Crystal	Symmetry	System	Theory	Remark	Result
monoclinic ordered Hg0.5Cd0.5Se	Cm	(0 1 0) facet, outermost layer HgCdSe2, subsurface HgCdSe2, from the bulk band edges	r2SCAN+rVV10	-	ionization energy 5.71 eV
tetragonal AsBa5Si2	I4/mcm	V_Si^{0} defect, Si-rich regime	r²SCAN	Another defect let the crystal relax to a form that is 6 meV per atom lower, so the crystal is unstable at 0 K, and these numbers are for the undistorted form	formation energy of the unrelaxed defect 2.27 eV; change in net magnetisation 1.4 μ_B
cubic Mn2Te4Zn	Fd-3m	(1 0 0) facet, outermost layer Zn, subsurface 2 Te	r2SCAN+rVV10	-	E_vac − EF 5.19 eV
ZrSiO4	I41/amd	F on O's site next to N on O's site	HSE06	F_O–N_O(+5) may not be converged; the host may rearrange around F_O–N_O(+5); N_O(+5) can rearrange into a lower defect; N_O(+5) may not be converged; the host may rearrange around N_O(+5)	association energy (positive if bound) for Fermi level at the valence band maximum -1.54 eV
monoclinic antimony(III) selenide (Sb2Se3)	P21/c	-	r2SCAN+rVV10	-	depth of the monolayer conduction band minimum below the vacuum level 3.69 eV; monolayer thickness excluding van der Waals radii 2.99 Å; stacking period per layer in the parent crystal 5.12 Å; closest interlayer contact distance 3.43 Å
orthorhombic Li14O14Pb3Rb2	Immm	Cr_Li defect, 8l site at (0, 0.35, 0.27)	r2SCAN with HSE06 band edges	-	emission FWHM at room temperature for hole capture in charge state +2 0.64 eV
orthorhombic-I hafnium dioxide	Pbca	(1 2 1) facet, outermost layer O, subsurface 4 O	r²SCAN	-	ESS − EV (filled surface states) 0.52 eV; mean of the two principal surface stresses (tension positive) 3.9 N/m
orthorhombic strontium thioindate (SrIn2S4)	Fddd	Sn_In defect, 32h site at (0.12, 0.25, 0.49)	r2SCAN+rVV10 with HSE06 band edges	-	emission FWHM at room temperature for hole capture in charge state 0 0.50 eV
AgZn2InS4	I-42m	Tm on Ag's site	HSE06	further charges may be stable; 4f levels left out	(2+/0) defect level above the top of the valence band 2.05 eV; (2+/0) defect level below the bottom of the conduction band 0.12 eV
trigonal Al2Pt2Zn	P-3m1	(0001) facet, outermost layer Al, subsurface Pt	r²SCAN	-	vertical relaxation of surface aluminum (negative towards the centre of the slab) -0.13 Å
orthorhombic ordered CdTe0.75S0.25	Pmm2	V_S defect, Δμ at the growth limit of lowest defect ΔHf	r2SCAN+rVV10 with HSE06 band edges	-	formation energy with the Fermi level at midgap 1.26 eV
Zn0.625Mg0.375GeAs2	I-42d	random alloy	r²SCAN	-	E_f -0.27 eV/atom